| Formula | Symmetry | Case | Method | Remark | Smallest-magnitude principal value of the ¹⁷O hyperfine tensor [MHz] | ¹⁷O principal hyperfine coupling constant (middle by magnitude) [MHz] | Largest-magnitude principal value of the ¹⁷O hyperfine tensor [MHz] | Core contribution to the ¹⁷O Fermi contact term [MHz] |
|---|---|---|---|---|---|---|---|---|
| β-gallia | C2/m, No. 12 | vanadium at the gallium position, charge 0, spin 1, on the Ga site with 6 O at a mean 2.00 Å, about Cs symmetry, nucleus: O with 2 Ga at 1.83 to 1.94 Å and 1 V at 1.98 Å, 1.98 Å from the atom with the most spin, mean of 2 alike | HSE06 hybrid DFT | - | 1.26 | 1.57 | 4.65 | 0.22 |
| monoclinic HfO2 | P21/c | Sc on Hf's site next to Sc on Hf's site, charge -1, spin 1/2, about C1 symmetry, nucleus: O with 2 Hf at 2.01 to 2.03 Å and 1 Sc at 2.15 Å, 2.77 Å from the atom with the most spin | HSE06 hybrid DFT | this charge is never the stable one | 0.94 | 1.19 | -10.0 | 2.92 |
| wurtzite ZnO | P63mc | Cu on Zn's site next to Mg on Zn's site, charge 0, spin 1/2, about C1 symmetry, nucleus: O with 3 Zn at 1.96 Å and 1 Cu at 2.04 Å, 2.04 Å from the atom with the most spin | HSE06 hybrid DFT | - | 0.92 | 2.34 | -6.61 | 1.94 |
| α-aluminium oxide | R3̄c, No. 167 | pair made of calcium at the aluminum position and carbon at the oxygen position, charge 0, spin 1/2, about C1 symmetry, nucleus: O with 4 Al at 1.85 to 1.96 Å, 2.58 Å from the atom with the most spin | HSE06 hybrid DFT | this charge is never the stable one | -18.1 | -18.3 | -39.8 | 5.44 |
| rutile titanium(IV) oxide | - | pair made of fluorine at the oxygen position and fluorine at the oxygen position, charge 0, spin 1, about C2 symmetry, nucleus: O with 3 Ti at 1.87 to 2.03 Å, 2.03 Å from the atom with the most spin, mean of 2 alike | HSE06 hybrid DFT | - | 0.29 | 3.91 | 4.82 | -0.61 |
| monoclinic zirconium oxide | - | selenium at the oxygen position, charge -1, spin 1/2, on the O site with 3 Zr at a mean 2.09 Å, about C1 symmetry, nucleus: O with 4 Zr at 2.14 to 2.22 Å, 2.16 Å from the atom with the most spin | HSE06 hybrid DFT | - | -3.62 | 3.74 | 5.45 | 0.43 |
| hexagonal La2O3 | P-3m1 | Hf on La's site next to a vacancy of O, charge 0, spin 1/2, on the O site with 4 La at a mean 2.39 Å, about Cs symmetry, nucleus: O with 1 Hf at 2.04 Å and 3 La at 2.38 to 2.47 Å, 2.45 Å from the atom with the most spin, mean of 2 alike | HSE06 hybrid DFT | this charge is never the stable one | 1.97 | 2.56 | -8.92 | 2.53 |
| HfSiO4 | I41/amd | B on Si's site next to N on O's site, charge -1, spin 1/2, about Cs symmetry, nucleus: O with 1 Si at 1.62 Å and 2 Hf at 2.11 to 2.25 Å, 2.88 Å from the atom with the most spin, mean of 2 alike | HSE06 hybrid DFT | - | -3.45 | -3.56 | -11.7 | 1.93 |
| bixbyite In2O3 | Ia-3 | Ge on In's site next to Zn on In's site, charge +1, spin 1/2, on the In site with 6 O at a mean 2.18 Å and the In site with 6 O at a mean 2.19 Å, about C1 symmetry, nucleus: O with 1 Zn at 2.04 Å and 3 In at 2.24 to 2.27 Å, 2.61 Å from the atom with the most spin | HSE06 hybrid DFT | a lower, rearranged state exists | -2.76 | -2.88 | -104 | 29.7 |
| MgO | Fm-3m | Ga on Mg's site next to N on O's site, charge +1, spin 1/2, about C2v symmetry, nucleus: O with 6 Mg at 2.08 to 2.12 Å, 3.01 Å from the atom with the most spin, mean of 2 alike | HSE06 hybrid DFT | - | 1.20 | 1.52 | 1.61 | -0.15 |
| cubic yttrium(III) oxide | - | pair made of interstitial oxygen and germanium at the yttrium position, charge +2, spin 1/2, on the Y site with 6 O at a mean 2.28 Å, about C1 symmetry, nucleus: O with 1 O at 1.44 Å and 3 Y at 2.25 to 2.39 Å, 3.45 Å from the atom with the most spin | HSE06 hybrid DFT | - | 1.86 | 3.64 | -8.96 | 2.25 |
| argutite (germanium oxide) | - | pair made of fluorine at the oxygen position and arsenic at the germanium position, charge +1, spin 1/2, about Cs symmetry, nucleus: O with 3 Ge at 1.87 to 1.91 Å, 4.33 Å from the atom with the most spin, mean of 2 alike | HSE06 hybrid DFT | this charge is never the stable one | -12.4 | -12.4 | -17.7 | 1.09 |
| ZrSiO4 | I41/amd | P on Si's site, charge 0, spin 1/2, about Cs symmetry, nucleus: O with 1 P at 1.55 Å and 2 Zr at 2.24 to 2.35 Å, 4.35 Å from the atom with the most spin, mean of 2 alike | HSE06 hybrid DFT | this charge is never the stable one | -2.62 | -2.75 | -3.23 | -0.05 |
| aluminium nitride | - | pair made of oxygen at the nitrogen position and lithium at the aluminum position, charge 0, spin 1/2, about Cs symmetry, nucleus: O with 3 Al at 1.86 to 1.88 Å and 1 Li at 2.03 Å, part of the defect, 3.42 Å from the atom with the most spin | HSE06 hybrid DFT | - | 0.51 | 0.55 | -1.39 | 0.34 |
| HfZrO4 | Pc | F on O's site next to Y on Hf's site, polar orthorhombic phase, Hf and Zr in alternate (001) planes, charge -1, spin 1/2, on the O site with 1 Hf and 2 Zr at a mean 2.11 Å, about C1 symmetry, nucleus: O with 2 Zr at 2.03 to 2.22 Å, 1 Hf at 2.11 Å and 1 Y at 3.00 Å, 2.22 Å from the atom with the most spin | HSE06 hybrid DFT | this charge is never the stable one | -0.15 | 0.33 | -12.9 | 2.67 |
| alpha-quartz silicon(IV) oxide | P3₂21, No. 154 | pair made of gallium at the silicon position and arsenic at the silicon position, charge -1, spin 1/2, about C1 symmetry, nucleus: O with 1 Si at 1.62 Å and 1 As at 1.75 Å, 1.75 Å from the atom with the most spin | HSE06 hybrid DFT | this charge is never the stable one | -31.8 | -32.2 | -53.2 | 4.52 |
| 4H-carborundum | - | pair made of oxygen at an interstitial site and magnesium at the silicon position, 4H polytype, charge +1, spin 1/2, on the quasi-cubic site of Si, about C1 symmetry, nucleus: O with 1 C at 1.31 Å, 1 Si at 1.70 Å and 1 Mg at 1.99 Å, part of the defect, 2.96 Å from the atom with the most spin | HSE06 hybrid DFT | rough, as it's sensitive to the k-mesh | -0.73 | 1.39 | -3.03 | 0.10 |